Calculated properties

At the PBEsol level, 2H-SiC [P63mc] (+2% biaxial strain in the (11-20) plane, other dimensions held) shows a calculated band gap of 2.0 eV. Measurements on unstrained SiC (2H, P63mc) find a band gap of 3.33 eV (indirect, exciton gap).

According to HSE06@PBE, LiC [Immm] ((001) in-plane biaxial strain of +1.5%) has a calculated band gap of 4.7 eV.

According to PBEsol0, wurtzite AlAs [P63mc] (on the lattice of GaAs) has a calculated band gap of 3.0 eV. In experiments on unstrained AlAs (cubic, F-43m), the band gap is 2.16 eV (indirect).

At the HSE03 level, a sheet of WMoTe4 (+6% uniaxial strain along a shortest lattice vector) shows a calculated band gap of 1.1 eV.

At the HSE06@PBE level, In<sub>3</sub>GaAl<sub>2</sub>N<sub>6</sub> [P3m1] (P3m1 configuration, 12% heteroatomic pairs) shows a calculated band gap of 1.4 eV.

According to LDA, SrSn<sub>2</sub>Si<sub>2</sub> [P-3m1] (uniaxial strain ε = +1.5% along [0001]) has a calculated band gap of 0.0 eV.

At the B3LYP level, Ca2VN3 [C2/c] shows a calculated band gap of 3.2 eV.

At the HSE06@PBE level, a sheet of GeS (+1% biaxial strain in its plane) shows a calculated band gap of 2.5 eV.

According to rSCAN, TaSbO<sub>5</sub> [Pm] (at p = 12 GPa) has a calculated band gap of 3.4 eV.

At the LDA level, Rb<sub>2</sub>SBr<sub>3</sub>I<sub>3</sub> [R3m] (+4.5% shear, axes [0001] and [1-100]) shows a calculated band gap of 0.4 eV.

According to PBE, NbCr [R-3m] has a calculated band gap of 0.0 eV.

At the AM05 level, B<sub>6</sub>N<sub>5</sub>P [Cm] shows a calculated band gap of 1.2 eV.